Compound, Symmetry, Functional, C13 [GPa], C33 [GPa], C44 [GPa], Free-carrier plasma energy averaged over all directions [eV], "Bare in-plane plasma frequency ωp,ab [eV]", c-axis unscreened plasma energy [eV]
RePt3, I4/mmm, PBEsol, 250.3, 480.6, 196.1, 5.917, 6.637, 4.114